PBEsol gives Be₃MnAu₃Hg (R3, No. 146) (biaxial ε∥ = -1.5%, (0001) plane) an average volume per atom of 13.8 Å³ per atom.
PBEsol gives Ti₂Nb₃MoN₆ (Cm, No. 8) an electronic density of states near the Fermi level (within about 0.4 eV) of 0.436 states/eV per atom.
PBEsol gives MgHf₂O₅ (Cmcm, No. 63) a lowest zone-center optical phonon frequency (negative if imaginary) of 66.36 cm^-1, a mean clamped-ion dielectric constant of 3.778 and a directionally averaged long-wavelength refractive index of 1.944.
PET-OMAD-S (machine-learned potential) predicts that PbSi3C2Ge2 (Cm) has a ΔHf of 0.26 eV/atom.